Computed values

r2SCAN meta-GGA predicts that an Bi atom inserted into amorphous Hf₄₁Si₁₁N₄₈ (relaxed from the largest voids, mean over sites) (remark: a learned potential made the glass) has an electrons lost by Bi at the lowest-barrier hop's transition state (Bader analysis) of -0.59 e, an atoms-in-molecules (AIM) volume of Bi at the saddle of the easiest diffusion jump of 30.9 Å3, a magnetic moment of Bi at the saddle point of the jump with the lowest migration barrier of 0 μ_B and a NN distance of Bi (saddle point, lowest-barrier hop) of 2.51 Å.

r2SCAN meta-GGA gives Bi substituting for Al in IrAl [Pm-3m] a q_Bader(Bi) of 0.75 e, a local magnetic moment on Bi of 0 μ_B, a trace of the relaxation volume tensor of 15.5 Å3, a nearest Bi–Ir separation of 2.70 Å and a nearest Bi–Al separation of 3.06 Å.

r2SCAN meta-GGA predicts that Bi_Ru in a-Ru₅₀Zr₅₀ (mean over sites) (remark: a learned potential made the glass) has a QTAIM charge of Bi of -0.82 e, an atomic volume of Bi from Bader analysis of 25.5 Å3, a Bi magnetic moment of 0 μ_B and a distance from Bi to its nearest neighbor of 2.76 Å.

r2SCAN meta-GGA gives Bi_Ti in titanium monosilicide [Pnma] a q_Bader(Bi) of 0.22 e, a local magnetic moment on Bi of 0 μ_B, a trace of the relaxation volume tensor of 17.3 Å3, a nearest Bi–Si separation of 2.61 Å and a nearest Bi–Ti separation of 3.05 Å.